When an O atom (neighbours Ga at 1.84 Å (which has 4 O), Zn at 1.91 Å (3 O), Zn at 1.92 Å (4 O); 3.41 Å from the defect) at an O vacancy (charge +2; the missing O was bonded to 1 Ga and 3 Zn; nearest metals Zn at 2.3 Å, Zn at 2.8 Å, Zn at 3.3 Å, Zn at 3.3 Å and Zn at 3.6 Å) in gallium zinc oxide (amorphous, 1 Ga per 2 Zn) (smeared by 1 eV, energy axis anchored to the peak position measured for ZnO) is calculated with r2SCAN with a full core hole (remark: not checked against measurements; a learned potential made the glass; includes a lasting rearrangement of the glass), the O K-edge σ_abs at peak 1 of 4 is 1.40 Mb, the σ_abs at O K-edge peak 2 of 4 is 0.65 Mb, the O K-edge XANES peak cross-section (peak 3 of 4) is 0.51 Mb and the O K-edge NEXAFS peak height (absolute cross section, 4th of 4 peaks) is 0.55 Mb.
When a chlorine adatom on rhodium (111) is calculated with DFT (PBEsol) (remark: not checked against measurements), the E_ads (vs. isolated atom, negative = bound) is -3.875 eV.
When an O atom (neighbours Ga at 1.90 Å (which has 6 O), Ga at 1.92 Å (5 O), Zn at 2.09 Å (4 O), Ga at 2.13 Å (6 O)) in gallium zinc oxide (amorphous, 5 Ga per 1 Zn) (non-defective cell, melt-quench realization 7, spectrum broadened by 1 eV, photon energies calibrated using the experimental ZnO peak) is calculated with r2SCAN with half a core hole (remark: such values missed their lab check; a learned potential made the glass), the O K-edge XANES onset energy at σ = 0.25 Mb is 532.81 eV, the absorption-weighted mean photon energy ⟨E⟩ at the O K edge from 528 to 548 eV is 539.51 eV, the O K-edge NEXAFS peak position (1st of 2) is 535.2 eV and the O K-edge XAS peak position (peak 2 of 2) is 540.1 eV.
We ran PBE0-D3(BJ) on r2SCAN+rVV10 geometries on the reaction Si-Si + CH3OH → Si-OCH3 + H-Si of one molecule with one Si-Si bond in amorphous hydrogenated silicon with 10 at.% hydrogen content (simulated as H12Si108) (reaction at one typical bond 2.38 Å long, with 4 Si around the attacked silicon and 4 Si around the outgoing one, whose remaining bonds lie 96°, 110° and 131° from the reacting bond) (remark: not checked against measurements; a learned potential made the glass; some cells of the glass have a lower form) and found that its energy of the pre-reaction complex relative to the gas-phase molecule and the bare glass is -0.17 eV.
When the gas-phase dissociative ionization e⁻ + W(CO)5(thf) → W(CO)4(thf) + CO⁺ + 2 e⁻ (thf: tetrahydrofuran) is calculated with r2SCAN-D4//ωB97X-D3(BJ) (remark: not checked against measurements), the thermodynamic threshold (T = 0 K) is 15.64 eV.
When a substitutional Zn impurity at the Al site complexed with a substitutional Zr impurity at the Al site (Zn_Al–Zr_Al) in w-AlN (charge +1, spin 1/2, about Cs symmetry, nucleus: N with 4 Al at 1.89 Å, 2.92 Å from the atom with the most spin, mean of 2 alike) is calculated with HSE06 hybrid DFT, the smallest-magnitude principal value of the ¹⁴N hyperfine tensor is 0.01 MHz, the intermediate-magnitude principal value of the ¹⁴N hyperfine tensor is 0.05 MHz, the A(¹⁴N) principal value (largest in magnitude) is 7.84 MHz and the core polarisation term of the ¹⁴N isotropic HFCC is -2.48 MHz.
When initially bare rutile GeO2(110), after replacing 3.7 O per nm² by S (1.07 nm² cell) is calculated with r2SCAN+rVV10 (remark: a rebuilt layer, which a real surface needn't reach; sensitive to the slab's thickness), the energy of the highest occupied electronic state in the slab's upper half, with the vacuum level at zero is -7.11 eV and the CBM of the slab's upper half vs. vacuum is -5.16 eV.
We ran r2SCAN molecular dynamics on the recoil ejection of O from the surface of pristine (-111) facet of m-HfO2 (single recoil event of 13.7 eV, O knocked outward at 0° to the surface normal, starting 1.94 Å below the highest atom, 4 O-Hf bonds to the substrate, 1.31 nm² supercell at 0 K) and found that its sphere-integrated magnetic moment on the O after 41.61 fs is 1.03 Bohr magnetons, its sphere-integrated magnetic moment on the O after 51.84 fs is 1.07 Bohr magnetons, its sphere-integrated magnetic moment on the O after 63.24 fs is 1.15 Bohr magnetons and its sphere-integrated magnetic moment on the O after 75.54 fs is 1.27 Bohr magnetons.
When a substitutional Al impurity at the Si site complexed with a substitutional As impurity at the Si site (Al_Si–As_Si) in α-quartz SiO2 (P3221) (minimum-energy configuration at every charge state) is calculated with HSE06 hybrid DFT (remark: not checked against measurements), the defect relaxation volume for q = 0 is 3.0 Å^3, the formation energy sensitivity to equibiaxial tensile strain in the (001) plane for the defect with charge 0, ∂E_form/∂ε is -11 meV/%, the rate of change of the formation energy with uniaxial-stress tensile strain along [100], q = 0, lowest value over orientations is -20 meV/% and the strain derivative of the defect formation energy for uniaxial stress along [100] (tensile strain positive), charge state 0, maximum over defect orientations is 16 meV/%.
We ran RPBE//rev-vdW-DF2 on H atom transfer from adsorbed CH2C(CH2)NH2 to the Al-terminated NiAl(100) surface, leaving CH2C(CH2)NH* and found that its forward activation barrier from the adsorbed reactant is 1.08 eV.
When the ligand transfer F* + Si(CH3)3(OCH3) → OCH3* + SiF(CH3)3, which hands OCH3 to a top Li atom (originally bonded to 5 F) on LiF(100) facet (A = 1.18 nm² per surface cell) is calculated with r2SCAN+rVV10 (remark: this method missed its lab check on barriers; a lower path may exist; a surface atom is also pulled from its site), the activation energy from the adsorbed state is 2.25 eV, the ΔE_TS (relative to the separated reactants) is 1.68 eV and the backward barrier from the adsorbed product state is 0.17 eV.
We ran r2SCAN meta-GGA on the Cu-Cl complex formed by replacing two Mo atoms with one Cu and one Cl in Mo (Im-3m) (supercell of 108 sites, relaxed pair distance 2.60 Å, unrelaxed 2.73 Å, 1 shared host neighbour) and found that its V_rel(pair) − ΣV_rel(isolated defects) is 1.8 Å^3, its maximum host-atom displacement is 0.07 Å, its Cu Bader charge is -0.34 e, its minimum Cu-Mo distance is 2.57 Å, its displacement of Cu from the ideal lattice site is 0.24 Å and its Cl Bader charge is -0.76 e.
We ran rev-vdW-DF2 on the reaction NH3* → NH2* + H* on Ru(0001) precovered with 3.1 Me-amd per nm² (1.59 nm² cell, Me-amd: N,N'-dimethylacetamidinate) and found that its d_TS(N-H), breaking bond is 1.40 Å, its modulus of the imaginary harmonic frequency of the transition structure on a rigid slab is 1260 cm⁻¹, its net Bader charge on the adsorbate in the activated complex is -0.23 e and its change in forward activation energy on including zero-point energy is -0.23 eV.
When interstitial Os (Os_i) diffusion in TiSi2 (Fddd) (lattice parameters a < b < c) is calculated with RPBE on r2SCAN geometries (remark: not checked against measurements), the activation energy for migration in the [110] direction is 0.48 eV, the barrier to long-range 3D migration is 0.56 eV and the solution energy at the highest saddle point, relative to bulk Os is 3.19 eV.
When one Ar atom on free-standing graphene with a divacancy rebuilt as three pentagons and three heptagons is calculated with transition-state theory on r2SCAN+rVV10 (remark: not checked against measurements; bonds of the sheet break open; the path crosses beside the opening; rough, by a factor of ten or more; no tunnelling), the decadic logarithm of the sheet penetration rate (s⁻¹ per opening, from free gas at 1 bar, 25 °C) is -345.4, the log10(A/s⁻¹) for barrier crossing through the sheet, per pore, from the gas at 1 bar and 25 °C is 4.7, the decadic logarithm of the sheet penetration rate (s⁻¹ per opening, from free gas at 1 bar, 400 °C) is -150.0 and the log10(A/s⁻¹) for barrier crossing through the sheet, per pore, from the gas at 1 bar and 400 °C is 5.1.
When a substitutional La impurity at the Al site complexed with an O monovacancy (La_Al–V_O) in corundum (Al2O3) (minimum-energy configuration at every charge state) is calculated with r2SCAN meta-GGA (remark: not checked against measurements), the lowest principal elastic dipole moment at charge +2 and E_F = E_v (positive sign: defect expands the lattice) is 13.2 eV, the middle eigenvalue of the elastic dipole tensor, charge state +2, E_F at the valence band maximum (positive for lattice expansion) is 18.6 eV and the elastic dipole tensor, max. principal value (q = +2, E_F at VBM, > 0 for expansion) is 42.2 eV.
When the gas-phase dissociative electron attachment e⁻ + YCp2(SH) → YCp2⁻ + SH is calculated with B2GP-PLYP-D3(BJ)//ωB97X-D3(BJ) (remark: not checked against measurements), the thermodynamic threshold (T = 0 K) is 4.02 eV.
We ran G0W0@ωB97X-D3(BJ)//ωB97X-D3(BJ) on gaseous TeMe2 (name: dimethyltellurium) (remark: not checked against measurements) and found that its E_B of occupied level 8 (numbered from the HOMO, degenerate levels grouped) is 23.3 eV.
When a substitutional Si impurity at the B site complexed with a substitutional Si impurity at the B site (Si_B–Si_B) in c-BN (charge +1, spin 1/2, about C2v symmetry, nucleus: N with 3 B at 1.57 Å and 1 Si at 1.73 Å, 1.73 Å from the atom with the most spin, mean of 2 alike) is calculated with DD-PBE0 on HSE06 geometries, the a_iso(¹⁴N) is 12.2 MHz, the nitrogen-14 anisotropic hyperfine parameter (A∥ − a)/2 is 0.38 MHz, the e²Qq/h (¹⁴N) is -0.74 MHz and the spin density integrated over the atom's Voronoi cell is 0.007 electrons.
We ran r2SCAN+rVV10 on the ligand transfer F* + TiCl4 → Cl* + TiFCl3, which hands Cl to a top Sc atom (originally bonded to 5 F; already with 1 Cl in place of as many F) on ScF3(100) at its fivefold site (1.62 nm² cell) (remark: other bonds change too; the saddle covers only part of the step) and found that its TS Bader partial charge on the reacting F atom is -0.75 e, its TS Bader partial charge on the reacting Ti atom is 2.12 e and its TS Bader partial charge on the reacting Cl atom is -0.56 e.
We ran LAK on r2SCAN geometries on a Ga atom (bonded to 4 O; 2.80 Å from the defect) at interstitial H (charge -1; as a hydroxyl; nearest metals Ga at 2.5 Å, Ga at 2.6 Å, In at 2.8 Å, Ga at 2.8 Å and Ga at 3.6 Å) in amorphous indium gallium zinc oxide with an atomic ratio of In:Ga:Zn = 1:4:1 (remark: such values missed their lab check; a learned potential made the glass; metals trap two of the electrons, and in HSE06 such forms are almost never as stable as charge +1) and found that its ⁷¹Ga QCC (C_Q) is 14.2 MHz.
We ran PBEsol + Landauer transport on interstitial F at the Σ5 (310)[001] symmetric tilt grain boundary in θ-CuAl2 (1.1 solute atoms per nm²) (remark: the same calculation in r2SCAN missed its lab check on pure metals' clean boundaries; may include another fault beside the boundary; may not be converged) and found that its ΔRA relative to the clean boundary is 0.124 fΩ m², its specific resistance is 0.571 fΩ m², its mean electron reflectivity is 35.3 % and its conductance per area from the Landauer formula is 0.6186 ×10¹⁵ S/m².
When a substitutional Fe impurity at the Ga site complexed with a substitutional Sc impurity at the Ga site (Fe_Ga–Sc_Ga) in wurtzite GaN (charge 0, spin 5/2, about C1 symmetry, nucleus: Fe with 4 N at 1.94 to 1.97 Å, part of the defect and with the most spin) is calculated with HSE06 hybrid DFT (remark: transition-metal guests' couplings missed their lab check; the orbital term is left out, and may be large), the principal value of A(⁵⁷Fe) closest to zero is -15.1 MHz, the ⁵⁷Fe hyperfine principal value of intermediate magnitude is -15.3 MHz, the principal ⁵⁷Fe hyperfine coupling constant of largest magnitude is -15.5 MHz and the core polarisation contribution to the ⁵⁷Fe Fermi contact coupling is -27.2 MHz.
We ran HSE06 hybrid DFT on a substitutional Sn impurity at the As site (Sn_As) in Al4Sb3As (P-43m) (alloy with ordered site occupancies) (remark: spin-orbit coupling matters here, and is left out; not checked against measurements) and found that its (0/-) charge transition level above the VBM is 0.29 eV and its (0/-) charge transition level below the CBM is 1.14 eV.
When a W atom (bonded to 1 H at 1.85 Å and 10 W at 2.74 to 3.23 Å; bonded to the added H; 3.1 Å into the electrode from the electrode's outer plane that the polarization points away from) at interstitial H (3.0 Å into the electrode from the electrode's outer plane that the polarization points towards) in a stack of W(001)/o-Hf0.5Zr0.5O2/W(001) capacitor is calculated with LAK ΔSCF on r2SCAN geometries (remark: atoms' shifts narrowly missed their lab check; one small model of the interface), the W 4f binding energy shift with respect to the same atom without the defect is 0.15 eV.
When the reaction GeH4(g) → GeH3* + H* (dissociative adsorption) at two top atoms that face each other across a trough (bare Si and bare Si) on otherwise H-saturated Si(110) (lateral cell area of 1.25 nm²) is calculated with r2SCAN+rVV10, the zero-point vibrational contribution to ΔE_ads in the pre-reaction state is 0.02 eV and the zero-point vibrational energy (ZPVE) correction to the reaction energy of the product relative to the separated reactants is 0.05 eV.
We ran r2SCAN on HSE06 geometries on a substitutional Ni impurity at the Si site (Ni_Si) in 3C-SiC (3C polytype, charge -1, spin 3/2, about Td symmetry, nucleus: Si with 4 C at 1.85 to 1.90 Å, 3.07 Å from the atom with the most spin, mean of 12 alike) (remark: the isotropic part lacks core polarization) and found that its isotropic hyperfine constant a(²⁹Si) is -0.08 MHz and its anisotropic ²⁹Si hyperfine constant b (A∥ = a + 2b) is -0.39 MHz.
We ran HSE06 on r2SCAN+rVV10 geometries on antipolar orthorhombic (Pbca) Hf0.5Zr0.5O2 (clamped to the polar phase's (011) plane at +2% biaxial strain, in its own lowest orientation, one quasi-random Hf16Zr16O64 cell) (remark: not checked against measurements) and found that its E_HOMO − E_HOMO(polar Pca2_1 film), anion-aligned is -0.08 eV and its CBM relative to the polar Pca21 film's CBM, anion-aligned is -0.20 eV.
We ran r2SCAN meta-GGA on an O vacancy with added NH near the interface of SiO2 on the polar faces of GaN (a-SiO2/GaN(0001) Ga-face, interface 1, 0.7 Å into the a-SiO2) (remark: one site in one model; not checked against measurements) and found that its NH binding energy (positive = bound) vs. the free radical, charge state +2 before and after is 3.02 eV, its NH binding energy (positive = bound) vs. the free radical, charge state +1 before and after is 5.11 eV, its NH binding energy (positive = bound) vs. the free radical, charge state 0 before and after is 6.39 eV, its binding energy (positive if bound) relative to a free NH radical, Fermi level at the VBM of GaN is 4.04 eV, its E_b (>0 bound, free NH radical reference) at midgap E_F of GaN is 6.39 eV and its NH binding energy (positive = bound), free-radical reference, Fermi level at the bottom of the GaN conduction band is 6.39 eV.
When Rh migration by the interstitial mechanism in TaN (P-6m2) is calculated with PBEsol on r2SCAN geometries (remark: not checked against measurements), the migration energy in the (001) plane is 2.42 eV, the E_m (3D), upper bound is 3.88 eV and the solution energy at the highest saddle point, relative to bulk Rh is 13.37 eV.
We ran r2SCAN with HSE06 band edges on a substitutional Co impurity at the Li site (Co_Li) in ferroelectric LiTaO3 (R3c) (at the chemical-potential limit giving the lowest formation energy, Δμ(Co) = 0 eV, Δμ(Li) = -2.55 eV (elemental references)) (remark: an unsure finite-size correction; not checked against measurements) and found that its formation energy at the VBM for charge state +5 is -8.46 eV.
When N transport along the Σ9 (114)[1-10] symmetric tilt GB in bcc Ta is calculated with DFT (PBEsol) (remark: the same calculation in r2SCAN missed its lab check), the barrier to interstitial diffusion of N along [1-10] is 2.02 eV and the barrier to interstitial diffusion of N along [22-1] is 2.02 eV.